r²SCAN with HSE06 band edges run on Mg3HgO4 (Cmmm), Ni on Mg's site, site 2a at 0 0 0, in equilibrium with the phases into which the crystal would decompose finished: charge-state +1 formation energy (EF at the VB maximum) = -1.14 eV, charge-state 0 formation energy (EF at the VB maximum) = 0.20 eV
r²SCAN+rVV10 with HSE06 band edges run on BaBi2O4 (C2/m), interstitial Ba, in the growth that favours it most (remark: further charges may be stable) finished: charge-state +2 formation energy (EF at the VB maximum) = -0.40 eV, charge-state +1 formation energy (EF at the VB maximum) = 3.22 eV, charge-state 0 formation energy (EF at the VB maximum) = 6.91 eV
r²SCAN with HSE06 band edges run on Hf2ON2 (No. 139), substitutional Fe on the Hf site (Fe_Hf), growth conditions giving the lowest defect formation energy finished: charge-state 0 formation energy (EF at the VB maximum) = 3.35 eV, charge-state -1 formation energy (EF at the VB maximum) = 4.71 eV, charge-state -2 formation energy (EF at the VB maximum) = 7.52 eV
r²SCAN+rVV10 with HSE06 band edges run on ordered AlSb0.5As0.5 (No. 115), substitutional Mn on the Al site (Mn_Al), growth conditions giving the lowest defect formation energy finished: charge-state 0 formation energy (EF at the VB maximum) = 0.95 eV
r²SCAN+rVV10 with HSE06 band edges run on anti-Ruddlesden-Popper Ca4Sb2O, substitutional F on the O site (F_O), growth conditions giving the lowest defect formation energy (remark: further charges may be stable) finished: charge-state 0 formation energy (EF at the VB maximum) = 0.39 eV
r²SCAN with HSE06 band edges run on matlockite-type strontium fluorochloride, native Sr interstitial (Sr_i), growth conditions giving the lowest defect formation energy (remark: further charges may be stable) finished: charge-state +1 formation energy (EF at the VB maximum) = -0.08 eV
r²SCAN with HSE06 band edges run on BiSnSbO6 (No. 163), Sn-on-Bi antisite defect (Sn_Bi), growth conditions giving the lowest defect formation energy (remark: further charges may be stable) finished: charge-state +1 formation energy (EF at the VB maximum) = -0.19 eV
r²SCAN with HSE06 band edges run on SrSnV2O8 (No. 15), substitutional Al on the Sn site (Al_Sn), growth conditions giving the lowest defect formation energy finished: charge-state 0 formation energy (EF at the VB maximum) = 1.96 eV
r²SCAN with HSE06 band edges run on SrZnAsF (No. 129), substitutional Co on the Zn site (Co_Zn), growth conditions giving the lowest defect formation energy finished: charge-state +1 formation energy (EF at the VB maximum) = 0.51 eV
r²SCAN with HSE06 band edges run on Ag2GeO3 (P212121), Cl on O's site, site 4a at 0.15 0.92 0.96, in equilibrium with the phases into which the crystal would decompose (remark: further charges may be stable) finished: charge-state +1 formation energy (EF at the VB maximum) = 1.03 eV
r²SCAN with HSE06 band edges run on Cu2WO4 (No. 2), substitutional Nb on the W site (Nb_W), most favourable growth environment for this defect, position 2i, (x, y, z) = (0.35, 0.64, 0.77) (remark: further charges may be stable) finished: charge-state 0 formation energy (EF at the VB maximum) = 0.50 eV, charge-state -1 formation energy (EF at the VB maximum) = 1.08 eV
r²SCAN with HSE06 band edges run on BaMoO3(SeO3) (No. 14), substitutional La on the Ba site (La_Ba), growth conditions giving the lowest defect formation energy (remark: further charges may be stable) finished: charge-state +1 formation energy (EF at the VB maximum) = -1.27 eV, charge-state 0 formation energy (EF at the VB maximum) = 2.06 eV
r²SCAN with HSE06 band edges run on Li8Ta2O9 (No. 2), substitutional W on the Ta site (W_Ta), most favourable growth environment for this defect, position 2i, (x, y, z) = (0.24, 0.13, 0.64) finished: charge-state +1 formation energy (EF at the VB maximum) = -3.46 eV, charge-state 0 formation energy (EF at the VB maximum) = 0.85 eV, charge-state -1 formation energy (EF at the VB maximum) = 5.88 eV, charge-state -2 formation energy (EF at the VB maximum) = 11.02 eV, charge-state -3 formation energy (EF at the VB maximum) = 16.84 eV
r²SCAN with HSE06 band edges run on KLi4NbO5 (P-1), Nb on Li's site, site 2i at 0.39 0.66 0.11, in the growth that favours it most (remark: further charges may be stable) finished: charge-state +3 formation energy (EF at the VB maximum) = -6.64 eV, charge-state +2 formation energy (EF at the VB maximum) = -3.09 eV, charge-state +1 formation energy (EF at the VB maximum) = 0.40 eV, charge-state 0 formation energy (EF at the VB maximum) = 4.51 eV, charge-state -1 formation energy (EF at the VB maximum) = 9.12 eV, charge-state -2 formation energy (EF at the VB maximum) = 14.30 eV
r²SCAN with HSE06 band edges run on Sr2AlNbO6 (Fm-3m), W on Nb's site, in the growth that favours it most (remark: further charges may be stable) finished: charge-state +1 formation energy (EF at the VB maximum) = -3.30 eV, charge-state 0 formation energy (EF at the VB maximum) = 0.48 eV, charge-state -1 formation energy (EF at the VB maximum) = 4.66 eV, charge-state -2 formation energy (EF at the VB maximum) = 9.36 eV
r²SCAN+rVV10 with HSE06 band edges run on Bi2O2(TeO3) (No. 39), substitutional Sn on the Bi site (Sn_Bi), 4c position, (x, y, z) = (0.38, 0.25, 0.48), growth chemical potentials minimizing the defect's E_form finished: charge-state +1 formation energy (EF at the VB maximum) = -0.53 eV